SmCoIn5 (P4/mmm, no. 123) by DFT (PBEsol) (remark: not the ground state) -> density of electronic states g(E) within roughly 0.4 eV on either side of the Fermi level 1.476 states/eV per atom, near-E_F spin polarization 69.94 %, maximum local spin moment 5.594 μ_B
Cu5Sb (010) surface (C2/m, no. 12), 3.7 Å film by DFT (r2SCAN) (remark: doubtful) -> density of electronic states g(E) within roughly 0.2 eV on either side of the Fermi level 0.296 states/eV per atom